DFT results

## GaN, Ta atom occupying a Ga lattice site, charge +1, spin 1/2, about Cs symmetry, nucleus: Ga with 4 N at 1.93 to 1.97 Å, 3.19 Å from the atom with the most spin
PBEsol on HSE06 geometries results
quadrupole coupling eQVzz/h of ⁶⁹Ga: 14.0 MHz
net spin on the atom (in its Voronoi cell): 0.015 electrons